{"formula": "ordered In0.125Al0.875N", "sg": "Cm, no. 8", "case": "Cr replacing In (CrIn), an ordered alloy", "xc": "r²SCAN", "r_min(Cr–N), charge state q = 0 [angstrom]": 1.95, "Cr displacement from the ideal lattice site, charge state 0 [angstrom]": 0.05, "r_min(Cr–N), charge state q = -1 [angstrom]": 2.02, "Cr displacement from the ideal lattice site, charge state -1 [angstrom]": 0.10}
{"formula": "Ga1 N1", "case": "Cr replacing Ga (CrGa)", "xc": "r²SCAN", "r_min(Cr–N), charge state q = +3 [angstrom]": 1.76, "Cr displacement from the ideal lattice site, charge state +3 [angstrom]": 0.02, "r_min(Cr–N), charge state q = +2 [angstrom]": 1.82, "Cr displacement from the ideal lattice site, charge state +2 [angstrom]": 0.02, "r_min(Cr–N), charge state q = +1 [angstrom]": 1.88, "Cr displacement from the ideal lattice site, charge state +1 [angstrom]": 0.03}